Computed values

Compound; Symmetry; System; Functional; Result
Ta1 W3; Immm, no. 71; -1% (001) biaxial strain; DFT-PBEsol; lowest zone-center optical phonon frequency (negative if imaginary) 142.9 cm^-1
Al2 Mg1 Te4; I-4, no. 82; -; DFT-r2SCAN; "lowest zone-center optical phonon frequency (negative if imaginary) 60.91 cm^-1; direction-averaged lattice contribution to the thermal conductivity at 300 K 5.409 W m-1 K-1; in-plane (⊥ c) lattice thermal conductivity at 300 K 4.845 W m-1 K-1; phonon thermal conductivity along the c-axis at 300 K 6.538 W m-1 K-1; average κL at 300 K (isotopically pure) 5.600 W m-1 K-1"
Li2 O4 P1 Tl1; I-42m, no. 121; -; HSEsol; lowest zone-center optical phonon frequency (negative if imaginary) 54.67 cm^-1
WRuAl; I4mm; -; DFT-PBEsol; "lowest zone-center optical phonon frequency (negative if imaginary) 209.9 cm^-1; phonon-limited in-plane resistivity ρab at 300 K 13.88 μΩ·cm; 300 K lattice-scattering resistivity along c 16.54 μΩ·cm; total EPC strength λ 0.353; electron MFP at 300 K 10.52 nm"